Simulation summary

compound; space group; case; functional; remark; result
zircon (ZrSiO4); -; O-site N (N(O)), charge +3, spin 1, about C1 symmetry, nucleus: O with 1 Si at 1.63 Å and 2 Zr at 2.12 to 2.27 Å, 2.91 Å from the atom with the most spin; DD-PBE0 on HSE06 geometries; "this charge is never the stable one; a lower, rearranged state exists"; "isotropic ¹⁷O hyperfine coupling a -1.71 MHz; axial ¹⁷O hyperfine coupling b (A∥ = a + 2b) -1.04 MHz; quadrupole coupling eQVzz/h of ¹⁷O -2.79 MHz; net spin on the atom (in its Voronoi cell) 0.009 electrons"
O vacancy with added 2 H near the interface of HfO2/SiO2 on Si(001) (model 2); -; d = 0.0 Å into Si, interface 1: upper Si(001)/SiO2; HSE06 hybrid DFT; "one site in one model; one charge is only metastable; this method missed its lab check"; "transition level above valence band of Si (+2/0) -0.38 eV; transition level above valence band of Si (+1/0) -1.27 eV"
4H-SiC; -; complex formed by C-site N and a vacancy on the C sublattice (N(C)–V(C)), hexagonal and quasi-cubic C sites, net spin 0 μB at charge +3 and 1 μB at charge +2, metastable configuration at charge +2; r2SCAN meta-GGA; "the pair isn't bound at some charges; such energies were too low in their lab check"; "vertical emission energy if radiative (electron capture at charge +3) 1.37 eV; vertical photoionization energy (electron release from charge +2) 2.46 eV; vertical emission energy if radiative (hole capture at charge +2) 0.14 eV; vertical photoionization energy (hole release from charge +3) 1.24 eV"
alpha-Al2O3; R-3c; C on O's site next to C on O's site, charge +1, spin 1/2, about C1 symmetry, nucleus: Al with 3 O at 1.74 to 1.80 Å and 2 C at 2.02 to 2.06 Å, 2.02 Å from the atom with the most spin; HSE06 hybrid DFT; the isotropic part lacks core polarization; "principal ²⁷Al hyperfine value (smallest in size) 13.5 MHz; principal ²⁷Al hyperfine value (middle in size) 13.7 MHz; principal ²⁷Al hyperfine value (largest in size) 21.7 MHz"
Ta3N5; Cmcm; interstitial Fe; DD-RSH-CAM; "a lower state may be missing; this method missed its lab check on levels"; emission width at 300 K (electron capture at charge +3) 0.47 eV
Be/O co-substituted B1-Al0.75Sc0.25N (Be on 8.33% of cation sites, O on 8.33% of anion sites); -; stress-free, Al32Sc12Be4N44O4 SQS supercell, one configuration; GGA-PBEsol; the same calculation in r2SCAN+rVV10 missed its lab check; energy relative to the wurtzite phase 86.2 meV per formula unit
rhombohedral BaTiO3; R3m; Mo on Ba's site, in the growth that favours it most, with chemical potentials relative to the elements of 0 eV for Mo and -3.61 eV for Ba; r2SCAN with HSE06 band edges; not checked against measurements; "formation energy with Fermi level at valence band top (charge +4) -7.38 eV; formation energy with Fermi level at valence band top (charge +3) -5.32 eV; formation energy with Fermi level at valence band top (charge +2) -3.11 eV; formation energy with Fermi level at valence band top (charge +1) -0.44 eV; formation energy with Fermi level in mid gap 0.54 eV"
β-Si3N4; -; complex formed by Si-site C and Si-site Ti (C(Si)–Ti(Si)), charge +1, spin 1/2, about C1 symmetry, nucleus: N with 2 Si at 1.72 Å, with the most spin; DD-PBE0 on HSE06 geometries; -; "isotropic ¹⁴N hyperfine coupling a 23.8 MHz; axial ¹⁴N hyperfine coupling b (A∥ = a + 2b) 37.3 MHz; quadrupole coupling eQVzz/h of ¹⁴N 5.17 MHz; net spin on the atom (in its Voronoi cell) 0.783 electrons"